Simulation summary

According to LAK on r2SCAN geometries, a Ga atom (bonded to 4 O; 2.40 Å from the defect) at interstitial H (charge -1; as a hydroxyl; nearest metals Ga at 2.4 Å, Zn at 2.6 Å, Ga at 2.6 Å, In at 2.7 Å and In at 2.9 Å) in amorphous InGaZnO4 (cooled at 3 K/ps) (remark: such values missed their lab check; a learned potential made the glass; metals trap two of the electrons, and in HSE06 such forms are almost never as stable as charge +1; includes a lasting rearrangement of the glass) has a quadrupole coupling C_Q of ⁷¹Ga of -10.6 MHz.
According to LAK on r2SCAN geometries, a Ga atom (bonded to 5 O at 1.87 to 2.00 Å) (the lower in coupling of 2 such) in amorphous In-Ga-Zn-O (In:Ga:Zn = 1:3:2) (pristine structure from quench run 7) (remark: such values missed their lab check; a learned potential made the glass) has a quadrupole coupling C_Q of ⁷¹Ga of -20.6 MHz.
According to LAK on r2SCAN geometries, a Ga atom (bonded to 4 O; 3.41 Å from the defect) at an O vacancy (charge 0; the missing O was bonded to 3 Ga; nearest metals Ga at 1.5 Å, Ga at 1.6 Å, Ga at 2.3 Å, In at 3.1 Å and Ga at 3.4 Å) in non-crystalline In-Ga oxide of metal composition In:Ga = 1:5 (remark: such values missed their lab check; a learned potential made the glass) has a quadrupole coupling C_Q of ⁷¹Ga of 13.1 MHz.
According to LAK on r2SCAN geometries, a Ga atom (bonded to 4 O at 1.79 to 1.89 Å) in non-crystalline In-Ga oxide of metal composition In:Ga = 3:1 (pristine structure from quench run 3) (remark: such values missed their lab check; a learned potential made the glass) has a quadrupole coupling C_Q of ⁷¹Ga of 19.6 MHz.
At the r2SCAN with semicore states level, a Ga atom (bonded to 5 O at 1.89 to 2.03 Å) in amorphous In-Ga-Zn-O (In:Ga:Zn = 4:2:3) (pristine structure from quench run 3) (remark: such values missed their lab check; a learned potential made the glass) shows a quadrupole coupling C_Q of ⁷¹Ga of 15.3 MHz.
According to HSE06 on r2SCAN geometries, a Ga atom (bonded to 4 O; 3.92 Å from the defect) at interstitial H (charge +1; as a hydroxyl; nearest metals Ga at 2.3 Å, Ga at 2.4 Å, Ga at 2.5 Å, Ga at 2.7 Å and Ga at 3.1 Å) in non-crystalline Ga2O3 (remark: such values missed their lab check; a learned potential made the glass) has a quadrupole coupling C_Q of ⁷¹Ga of 20.6 MHz.
At the r²SCAN level, a Ga atom (bonded to 4 O at 1.85 to 1.89 Å) in amorphous In-Ga-Zn oxide (In:Ga:Zn = 1:4:1) (defect-free, quenched sample 2) (remark: such values missed their lab check; a learned potential made the glass) shows a quadrupole coupling C_Q of ⁷¹Ga of -7.9 MHz and a field-gradient asymmetry η of 0.85.